Calculated properties

When Cd substituting for Al (6-fold site) in Sc₃YAl₂N₆ (C2, no. 5) (on 1 of 6 sublattice sites) is calculated with PBE, the unit-cell parameter a is 5.444 Å, the length of lattice vector b is 9.715 Å, the c is 5.468 Å, the average distance from the dopant site to its 6 nearest neighbors is 2.384 Å and the relative change in volume per atom is 1.644 %.

We ran PBEsol on Mo substituting for Ti (3-fold site) in titanium aluminum carbide 312 (P6₃/mmc, no. 194) (x_Mo = 5.56%) and found that its unit-cell parameter a is 3.052 Å, its c is 18.43 Å, its average distance from the dopant site to its 3 nearest neighbors is 2.060 Å and its relative change in volume per atom is -0.475 %.

When Ga₅AlN₆ (R3, no. 146) is calculated with r²SCAN, the unit-cell parameter a is 5.497 Å and the c is 15.48 Å.

When a sheet of Sn2S2SeTe is calculated with PBE, the unit-cell parameter a is 3.835 Å, the length of lattice vector b is 6.681 Å, the mean nearest-neighbor separation is 2.699 Å, the thickness between the outermost atoms is 3.335 Å and the average distance between Sn and its 6 nearest neighbours is 2.735 Å.

We ran r²SCAN on YScTa2O8 (P2) and found that its unit-cell parameter a is 4.973 Å, its length of lattice vector b is 5.685 Å and its c is 5.201 Å.

When C substituting for N (site 1 of 5) in ordered Sc₀.₇₅In₀.₂₅N (C2/m, no. 12) (x_C = 12.5%) is calculated with PBEsol, the unit-cell parameter a is 11.19 Å, the length of lattice vector b is 6.371 Å, the c is 5.591 Å, the average distance from the dopant site to its 6 nearest neighbors is 2.276 Å and the relative change in volume per atom is 1.360 %.

We ran r²SCAN on Pb5S3Se2 (C2/m) and found that its unit-cell parameter a is 7.417 Å, its length of lattice vector b is 4.282 Å and its c is 17.65 Å.

We ran PBE on Nb substituting for Ta (site 1 of 2) in LuScTa₂O₈ (P2, no. 3) (on 1 of 4 sublattice sites) and found that its unit-cell parameter a is 4.904 Å, its length of lattice vector b is 5.755 Å, its c is 5.176 Å, its average distance from the dopant site to its 6 nearest neighbors is 2.023 Å and its relative change in volume per atom is -0.013 %.

We ran PBEsol on In4GaP3As2 (Cm) and found that its unit-cell parameter a is 7.168 Å, its length of lattice vector b is 4.178 Å, its c is 17.18 Å, its mass density is 5.028 g/cm^3, its mean nearest-neighbor separation is 2.527 Å and its average distance between In and its 4 nearest neighbours is 2.569 Å.

We ran PBEsol on ordered Rb₀.₅Na₀.₅HO (Pm, no. 6) and found that its unit-cell parameter a is 4.211 Å, its length of lattice vector b is 4.019 Å and its c is 5.902 Å.

We ran PBEsol on Zr substituting for Hf in HfTi₂N₃ (P3̄m1, no. 164) (x_Zr = 16.7%) and found that its unit-cell parameter a is 3.060 Å, its c is 14.86 Å, its average distance from the dopant site to its 6 nearest neighbors is 2.232 Å and its relative change in volume per atom is 0.239 %.

When P substituting for S in RbLaS₂ (R3̄m, no. 166) (on 1 of 14 sublattice sites) is calculated with r²SCAN, the unit-cell parameter a is 4.338 Å, the c is 22.91 Å, the average distance from the dopant site to its 3 nearest neighbors is 2.994 Å and the relative change in volume per atom is 0.691 %.

When YInGa₂O₆ (R3, no. 146) is calculated with PBEsol, the unit-cell parameter a is 5.348 Å, the c is 14.02 Å, the mass density is 6.303 g/cm^3, the mean nearest-neighbor separation is 2.037 Å and the average distance between Ga and its 6 nearest neighbours is 2.036 Å.

We ran PBEsol on ordered Mg₀.₇₅Zn₀.₂₅O (R3̄m, no. 166) and found that its unit-cell parameter a is 2.992 Å and its c is 29.23 Å.

In experiments on Mo (Im-3m), a = 3.15 Å (bcc, 298 K) and the density is 10.24 g/cm³ (bcc, 293 K). We ran PBEsol on bcc molybdenum and found that its unit-cell parameter a is 3.131 Å, its mass density is 10.38 g/cm^3, its mean nearest-neighbor separation is 2.711 Å and its shortest interatomic distance is 2.711 Å.

When AgCuGa₂Se₄ (I4̄, no. 82) is calculated with PBE, the unit-cell parameter a is 5.852 Å and the c is 11.35 Å.